{"formula": "intermetallic HfNi3", "sg": "Pmmn, no. 59", "xc": "SOGGA", "remark": "doubtful: the average over energy may be far from the value at the Fermi level itself, and can even change the other way", "near-Fermi-level density of states (DOS, window half-width ≈ 0.4 eV) [states/eV per atom]": 0.651}
{"formula": "NaOsO3", "sg": "Pnma", "case": "(100) surface, 10.7 Å film", "xc": "HSEsol+SOC", "near-Fermi-level density of states (DOS, window half-width ≈ 0.4 eV) [states/eV per atom]": 0.218}